compound, symmetry, functional, remark, hole effective mass m_h* harmonically averaged over directions [m_0]
BaCu2Se2, Pnma, DFT (r2SCAN), -, 0.442
tetragonal Zr2GeSiO8, "I-4, tetragonal", DFT (PBEsol), doubtful, 1.489